| Compound | Space group | System | Theory | In-P bond length (most elongated bond of this type) under a shear strain of 38.5% [angstrom] |
|---|---|---|---|---|
| indium monophosphide (InP) | F-43m, cubic | pure shear stress on the (111) plane in the [1-10] direction | DFT-r2SCAN | 2.651 |